Simulation summary

BEEF-vdW on rescaled rev-vdW-DF2 geometries predicts that F in place of one Co atom 4.1 Å below the Al/Co-terminated CoAl(110) surface (F relaxes off the site) (remark: the same calculation in rev-vdW-DF2 missed its lab check on pure metals) has a substitution energy (F taken from gaseous HF minus ½ H2, Co returned to ferromagnetic solid Co) of 2.61 eV.
r2SCAN+rVV10 gives the reaction Si-C + H2 → Si-H + H-C of one molecule with one Si-C bond in a-SiOCN containing 11 at.% H (Si$_{40}$O$_{40}$N$_{18}$C$_{10}$H$_{14}$ cell) (at one 1.93 Å bond picked as typical, with the attacked Si bonded to 1 O, 1 N and 2 C, and the leaving C to 4 Si at angles of 102°, 107° and 113° to the bond) (remark: not checked against measurements; the glass is a bond-switching model) an energy of the molecule beside the bond before it reacts (relative to the free gas and the empty glass) of 1.80 eV.